CdZnS2 in P3m1, trigonal was studied in Stillinger-Weber (force field), where its elastic stiffness coefficient c44 equals 30.84 GPa. In4SbAs3 in P-43m, cubic was studied in SevenNet-l3i5 (machine-learned potential), where its bulk elastic modulus equals 43 GPa. PTaO4 in Cmcm, orthorhombic (using the PVO4 cell parameters) was studied in SevenNet-0 (machine-learned potential) (remark: without LO-TO splitting), where its highest Γ-point phonon frequency equals 1032 cm-1. TiNbRu4Al2 in R-3m, rhombohedral was studied in PET-OMat-S (machine-learned potential), where its bulk elastic modulus equals 213 GPa. CdGa2SnO6 in P-3m1, trigonal was studied in r2SCAN+D3(BJ), where its mean atomic volume equals 12.1 Å³ per atom. Within HSE06+D3(BJ), InAlSb2 in P-4m2, tetragonal (at 4 GPa) is found to have a calculated minimum direct energy gap of 1.841 eV. Within PBE+U, CaHgFeF6 in P-31c is found to have a ΔE_f of -2.77 eV/atom. ZrTi3S8 in C222, orthorhombic (biaxially strained by -1% in the (001) plane) was studied in r²SCAN, where its unit-cell edge length a equals 6.850 Å, its unit-cell edge length b equals 10.45 Å, its c-axis lattice parameter equals 6.978 Å, its theoretical density equals 3.268 g/cm3, its mean NN distance equals 2.411 Å and its shortest bond length from Zr to its first coordination sphere equals 2.512 Å. Within AM05, HfMn3Fe3SiGe5 in P2, monoclinic (biaxially strained by -1.6% in the (100) plane) is found to have a D(E) averaged from about 0.4 eV below to about 0.4 eV above E_F of 0.730 states/eV per atom, a spin polarization around the Fermi energy of -26.61 % and a largest on-site spin moment of 1.682 Bohr magnetons. Within PET-OMat-S (machine-learned potential), RuNi3Si4 in Pm (remark: without LO-TO splitting) is found to have a highest Γ-point phonon frequency of 443 cm-1. Within GGA-PBE, MgZnO2 in P3m1 (+1.5% biaxial strain in the (0001) plane) is found to have an ε(0) of 8.2. Au3Ag2In2Sn3 in C2/m, monoclinic was studied in PET-OMat-S (machine-learned potential), where its mean atomic volume equals 24.1 Å³ per atom.